First-principles data

Crystal	System	Functional	Result
the intermediate in the aqueous cleavage of the Sn-O bond of SnF3-OSn(OH)3 (a cluster model of SnO2) by H3PO4	3 further explicit waters, etchant at 1 mol/L, a path on which the metal first binds the new group; at this point: with the bond whole and a new group other than water on the metal	B3LYP-D4/C-PCM	Sn-O distance (bond to the leaving group) 2.091 Å
SnO cluster model Sn(OH)-OSnOH in the intermediate state of its Sn–O bond-breaking reaction with H3PO4 in water	3 further explicit waters, etchant at 1 mol/L, a path on which the metal first binds the new group; at this point: with the bond whole and a new group other than water on the metal	B3LYP-D4/C-PCM	Sn-O distance (bond to the leaving group) 2.209 Å
first transition state in the aqueous cleavage of the Sn-O bond of Sn(CH3)(OH)2-OSn(OH)2CH3 (a cluster model of a tin-oxo resist) by oxalic acid	3 further explicit waters, etchant at 1 mol/L, a path on which the metal first binds the new group; at this point: Sn-O forms	B3LYP-D4/C-PCM	Sn-O distance (bond to the leaving group) 2.092 Å; magnitude of the imaginary frequency 57 cm-1; Sn-O distance (forming bond) 2.557 Å; angle between the forming bond and the bond to the leaving group 66 degrees